Simulation summary

Q: What does r2SCAN+rVV10 give for bis(tert-butylimido)bis(dimethylamido)molybdenum adsorbed on amorphous Al2O3 with 7.2 OH per nm² (2.22 nm² cell) (remark: includes a surface proton's move; one patch of a glass that a learned potential made; the slab has a lower form)?
A: The minimum N(molecule)–Al(surface) distance is 1.97 Å, the minimum Mo(molecule)–O(surface) distance is 2.08 Å, the minimum N(molecule)–H(surface) distance is 1.49 Å, the largest Mo-N bond stretch on adsorption is 13 % and the Bader net charge of the adsorbate is 0.00 e.